First-principles data

## NiSi [Pnma], Os migration by the vacancy mechanism, on Ni's site, paired with a vacancy of Ni, axes b < a < c, rich limits set by the pure elements or spontaneous vacancies, ignoring other compounds
RPBE on r2SCAN geometries results
remark: the same calculation in r2SCAN missed its lab check; diffusion in real samples may be far faster
activation energy of diffusion with equilibrium vacancies (Ni-rich): 4.72 eV
activation energy of diffusion with equilibrium vacancies (Si-rich): 3.79 eV

## a-InZnO (In:Zn = 1:3), O atom (of those within 4 Å) whose 1s level changes most at an O vacancy (charge +2)
r2SCAN with half a core hole results
remark: such values missed their lab check; a learned potential made the glass; some sites include a lasting rearrangement of the glass
scatter (1σ) of the shift of the centroid of the O K-edge absorption (over 34 sites): 0.31 eV
shift of the centroid of the O K-edge absorption (relative to the same atom without the defect, mean over the 8 sites where it's bonded to 2 In and 2 Zn): -0.10 eV
shift of the centroid of the O K-edge absorption (relative to the same atom without the defect, mean over the 14 sites where it's bonded to 1 In and 3 Zn): -0.06 eV
shift of the centroid of the O K-edge absorption (relative to the same atom without the defect, mean over the 8 sites where it's bonded to 4 Zn): -0.13 eV

## Zn-site-doped InGaZnO4 (R3m, Si/(Si + Zn) = 4 at.%, N_Si = 4.9×10²⁰ cm⁻³), Ga and Zn ordered into separate layers, periodic C_1h impurity centers in the neutral charge state, lattice vectors from r2SCAN before doping, SOC off
LAK on r2SCAN geometries results
remark: the same calculation in HSE06 missed its lab check
optical effective mass along c (undoped host with as many electrons in rigid bands): 0.426 m_e
optical effective mass perpendicular to c (undoped host with as many electrons in rigid bands): 0.412 m_e

## the aqueous conversion of [Hg(C3H2O4)2(H2O)]²⁻ (distorted seesaw, singlet, ligand bound by 3 carboxyl O) to [Hg(C3H2O4)2]²⁻ (tetrahedral, singlet, ligand bound by 4 carboxyl O), balanced by liquid water; ligand, in any protonation state: malonate
ωB97M-V/SMD//B3LYP-D4 with no outer waters results
remark: not checked against measurements
standard Gibbs energy change at 25 °C: 1.4 kJ/mol

## alpha-aluminium oxide [R-3c, no. 167], Al vacancy paired with a Ge atom occupying an Al lattice site, charge -1, spin 1/2, about C1 symmetry, nucleus: Ge with 6 O at 1.84 to 1.95 Å, part of the defect, 7.94 Å from the atom with the most spin
r2SCAN on HSE06 geometries results
remark: the isotropic part lacks core polarization
isotropic ⁷³Ge hyperfine coupling a: 0.19 MHz
axial ⁷³Ge hyperfine coupling b (A∥ = a + 2b): -0.01 MHz

## normal Ga-O bond in the near-interface region of SiO2 on the polar faces of GaN, 0.0 Å into the GaN from interface 1, the Ga face, (0001), of GaN against SiO2, total charge 0, reaction: among the atoms of Ga-O + HF, a step that breaks Ga-O, Ga-F and O-H and forms Ga-F, Ga-O and O-H
RPBE results
remark: one path at one site in one model; may include a change elsewhere in the stack; not checked against measurements
energy of the initial state relative to the neutral site alone and HF in the gas: -0.37 eV
energy of the final state relative to the neutral site alone and HF in the gas: -1.13 eV

## InF3(01-12) facet, ligand transfer F* + GaCl3 → Cl* + GaFCl2, which hands Cl to a top In atom (originally bonded to 6 F), lateral cell area of 1.17 nm²
transition-state theory on ωB97M-V//r2SCAN+rVV10 results
remark: r2SCAN+rVV10 missed its lab check on barriers; a higher saddle may lie on the way; the products lie above the transition state
log10 of the rate constant of crossing the barrier in s⁻¹ (from the adsorbed state, 150 °C): 2.8
log10 of the rate constant of crossing the barrier in s⁻¹ (from the adsorbed state, 250 °C): 4.5
log10 of the rate constant of crossing the barrier in s⁻¹ (from the adsorbed state, 350 °C): 5.7

## HCl adsorbed on the N-precovered (7.2 nm⁻²), Si-terminated (112) surface of tetragonal WSi2, simulation cell of 1.24 nm² in the surface plane
optB88-vdW//rev-vdW-DF2 results
remark: the same calculation in rev-vdW-DF2 missed its lab check on clean surfaces; the surface itself rearranges; an adsorbed state may be short-lived
adsorption energy (negative if bound): -0.34 eV
change in adsorption energy from the clean surface (positive if weaker): -0.04 eV

## gas-phase dissociative electron attachment e⁻ + YPhCl2 → YPhCl⁻ (rearranged) + Cl
B2GP-PLYP-D3(BJ)//ωB97X-D3(BJ) results
remark: not checked against measurements
thermochemical threshold energy at 0 K: 4.13 eV

## α-quartz silicon(IV) oxide [P3221, no. 154], O vacancy paired with a Ge atom occupying a Si lattice site, net magnetization 0 μB (q = 0), 1 μB (q = -1)
HISS results
remark: the same atoms are lower as another defect; such values missed their lab check
relaxation energy (charge 0, from the geometry of charge -1): 2.12 eV
Huang Rhys factor (charge 0, from the geometry of charge -1): 87
effective phonon energy (charge 0, along the 0/-1 configuration coordinate): 21 meV
effective phonon energy (charge -1, along the 0/-1 configuration coordinate): 23 meV
emission width at 0 K (hole capture at charge -1): 0.63 eV

## amorphous In-Ga oxide (In:Ga = 1:5), O atom (bonded to 1 In and 2 Ga; 2.77 Å from the defect) at interstitial H (charge -1; as H on metal; nearest metals Ga at 1.5 Å, Ga at 2.2 Å, Ga at 2.6 Å, Ga at 3.2 Å and Ga at 3.3 Å)
r2SCAN meta-GGA results
remark: such values missed their lab check; a learned potential made the glass; usually not the lowest form at this charge
quadrupole coupling C_Q of ¹⁷O: 4.76 MHz
field-gradient asymmetry η: 0.37

## Re_4 cluster on 1L-MoTe2, adsorbed without reacting with the surface
DFT (PBEsol) results
remark: the same calculation in r2SCAN+rVV10 missed its lab check; rests on an intact structure that is metastable against reacting with the surface; the flat form isn't level
energy of the heaped or upright form less the flat-lying form: -0.93 eV

## a-InGaO (In:Ga = 2:1), O atom (bonded to 1 In and 2 Ga at 1.84 to 2.20 Å), quenched, defect-free, sample ID 6
HSE06 on r2SCAN geometries results
remark: such values missed their lab check; a learned potential made the glass
quadrupole coupling C_Q of ¹⁷O: 5.74 MHz

## cobalt metal (Co) [Fm-3m, no. 225], free-standing 1.84 nm thick (110) film, 15-atomic-layer film with current flowing along [1-10] at 300 K
DFT (PBEsol) results
remark: not checked against measurements; a lower magnetic state may have been missed
ballistic conductance per width (Fermi level shifted by -0.2 eV): 30.4 G₀/nm
ballistic conductance per width (Fermi level shifted by -0.1 eV): 31.2 G₀/nm
ballistic conductance per width (Fermi level shifted by +0.1 eV): 32.4 G₀/nm
ballistic conductance per width (Fermi level shifted by +0.2 eV): 33.0 G₀/nm

## gaseous H2O, name: water
binary-encounter-Bethe (BEB) theory on G0W0 levels//ωB97X-D3(BJ) results
remark: this method missed its lab check
peak total electron-impact ionization cross section: 2.49 Å²

## niobium disilicide (NbSi2) [P6222, no. 180], dissolved Rh, Δμ_i ≤ 0 and vacancy E_f ≥ 0 as the only bounds on the rich limits, no limits from other compounds
PBEsol on r2SCAN geometries results
remark: not checked against measurements
equilibrium activation energy of diffusion as an interstitial, from its most stable site (Nb-rich): 3.43 eV
equilibrium activation energy of diffusion as an interstitial, from its most stable site (Si-rich): 4.79 eV

## Zn substituting for Hf near the a-HfO2/a-InGaZn4O7 interface, layer: amorphous HfO2, distance from interface 2: 1.0 Å, bonded atoms: 7 O
r2SCAN meta-GGA results
remark: one site in one model; involves a charge at which the stack's own anions bond to each other; not converged with the cell's size; the same calculation in HSE06 missed its lab check
effective correlation energy U (charge -1): -0.41 eV

## 4H-SiC (P63mc) with V on 2.78% of the C sites (1.3×10²¹ cm⁻³), periodic array of neutral dopants, site beside 4 Si (hexagonal), at the undoped r2SCAN lattice, site symmetry m, no spin-orbit coupling
LAK on r2SCAN geometries results
remark: not checked against measurements; another form is close in energy, and other methods may prefer it
theoretical mean energy of the second-lowest minority-spin impurity band in the gap (above the valence band edge): 0.97 eV
theoretical bottom of the second-lowest minority-spin impurity band in the gap (above the valence band edge): 0.80 eV
theoretical top of the second-lowest minority-spin impurity band in the gap (above the valence band edge): 1.22 eV
filling of the second-lowest minority-spin impurity band in the gap: 100 %
share on V of the second-lowest minority-spin impurity band in the gap: 47 %
share on V's neighbors of the second-lowest minority-spin impurity band in the gap: 22 %

## gaseous Zr(tBu)(OMe)3, name: (tert-butyl)trimethoxozirconium
binary-encounter-Bethe (BEB) theory on G0W0 levels//ωB97X-D3(BJ) results
remark: not checked against measurements
total electron-impact ionization cross section at 50 eV: 30.4 Å²
total electron-impact ionization cross section at 70 eV: 32.3 Å²
total electron-impact ionization cross section at 100 eV: 31.6 Å²
total electron-impact ionization cross section at 200 eV: 25.3 Å²
total electron-impact ionization cross section at 500 eV: 15.0 Å²
total electron-impact ionization cross section at 1000 eV: 9.11 Å²

## 2H-aluminium nitride, Ta atom occupying an Al lattice site, charge 0, spin 1, about C3v symmetry, nucleus: Al with 4 N at 1.87 to 1.91 Å, 3.31 Å from the atom with the most spin, mean of 3 alike
PBEsol on HSE06 geometries results
remark: the sign means little, as η is near 1
quadrupole coupling eQVzz/h of ²⁷Al: 2.55 MHz

## zirconium disilicide (ZrSi2) [Cmcm, no. 63], P trapped at a vacancy of Si, lowest in energy of the symmetry-distinct Si sites
PBEsol on rescaled r2SCAN geometries results
remark: not checked against measurements
log10 of the vacancies per host atom needed to trap half of the P (100 °C): -56.6
log10 of the vacancies per host atom needed to trap half of the P (400 °C): -31.3
log10 of the vacancies per host atom needed to trap half of the P (800 °C): -19.6

## uncovered (110) face of molybdenum, band of the C-H stretch of CH3 bonded to N (the higher in wavenumber of 2 such; 2 modes per cell) at the reacting site after the step SiMe3(NMe2) → SiMe3* + NMe2*, lateral cell size 1.1 nm²
r2SCAN+rVV10 results
remark: such values missed their lab check in r2SCAN+rVV10; the product may have lower forms
harmonic wavenumber of the band's lowest mode: 2962 cm-1
harmonic wavenumber of the band's highest mode: 2967 cm-1

## acid hydrolysis of the Ge–Si bond in the SiGe cluster model GeH2(OH)-SiH3 by aqueous H3O⁺, microsolvated by 3 additional H2O, c(etchant) = 1 mol/L, direct path without an adduct
DLPNO-CCSD(T)/CBS//B3LYP-D4 plus ωB97M-V/SMD solvation results
remark: this method missed its lab check; the change with temperature is unreliable; probably too high, as the hydronium must stay beside the bond; ωB97M-V's barriers for Ge and SiGe are far above those from measured etch rates
log10 of the Eyring rate per bond in s⁻¹ (80 °C, 1 mol/L of etchant): -20.8
log10 of the Eyring rate per bond in s⁻¹ (160 °C, 1 mol/L of etchant): -16.4

## amorphous In-Ga-Zn oxide (In:Ga:Zn = 1:4:1), Zn atom (bonded to 3 O; to 4 O without the defect; 1.80 Å from the defect) at an O vacancy (charge 0; the missing O was bonded to 1 In, 2 Ga and 1 Zn; nearest metals Ga at 1.5 Å, Zn at 1.8 Å, In at 2.3 Å, Ga at 2.8 Å and Zn at 3.1 Å)
r2SCAN meta-GGA results
remark: not checked against measurements; a learned potential made the glass; with the core hole its sign may differ
initial-state Zn 1s binding-energy shift (relative to its element's mean in the defect-free film): 0.15 eV
initial-state Zn 1s binding-energy shift (relative to the same atom without the defect): 0.53 eV